Simulation summary

Within PBEsol, Zn on the Ni site at the Σ3 (112)[1-10] symmetric tilt grain boundary of CsCl-type NiAl (boundary loaded with 1.24 solute atoms per nm²) (remark: not checked against measurements) is found to have a segregation energy from the same sort of site in bulk NiAl (negative if bound) (most stable site) of -0.33 eV.